| Crystal | Space group | Method | Remark | Formation energy [eV/atom] |
|---|---|---|---|---|
| GePb2SiC3Sn | P1 | PBEsol | - | 0.8 |
| Ga₃Al₃Sb₃BiAs₂ | Cm | r²SCAN+D3(BJ) | doubtful: it includes the strain energy of another functional's geometry | -0.2 |